Calculated properties

TeO3 (space group R-3c)
functional: diffusion Monte Carlo on cohesion (with LDA's fixed nodes, against r2SCAN)
DMC correction to the cohesive energy: -0.39 eV/atom

TaSi2N4 (space group P-6m2)
functional: DFT-PBE
total magnetic moment per atom: 0.00 μB per atom

La3MnP3Se (space group R3m)
functional: DFT-HSE06
calculated band gap Eg: 0.72 eV

Na4OBr2 (space group I4/mmm)
functional: DFT-HSE06
calculated min. direct gap: 3.46 eV

Sr2IrNbO6 (space group P21/m)
functional: DFT-r2SCAN
density ρ: 7.30 g/cm^3
energy above the lowest-energy combination of other phases: 31 meV per atom
cohesion energy: 6.01 eV/atom

Re3SiAs6 (space group I4/mmm)
functional: DFT-HSE06
calculated min. direct gap: 0.68 eV

Na3CuGe4 (space group Pmmn)
functional: DFT-PBE
density ρ: 3.68 g/cm^3
cohesion energy: 2.84 eV/atom

ScZrTaB6 (space group P-6m2)
functional: DFT-r2SCAN
density ρ: 7.28 g/cm^3
cohesion energy: 7.07 eV/atom
total DOS at the Fermi energy: 0.09 per eV per atom

CsPaSe3 (space group Pnma)
functional: r2SCAN+rVV10
calculated min. direct gap: 1.60 eV

TlZnCl4 (space group P1)
functional: rev-vdW-DF2
ΔHf: -1.08 eV/atom

Ba3LaCu3NiO8 (space group C2/c)
functional: DFT-HSE06
calculated band gap Eg: 2.70 eV

Bi3IrI2 (space group C2/m)
functional: r2SCAN+rVV10
volume: 32.4 A^3/atom